DFT results

Y2O2Te in I4/mmm / r²SCAN (remark: doubtful: two programs disagree under PBEsol) / signed birefringence (n$_ε$ − n$_ω$) -0.299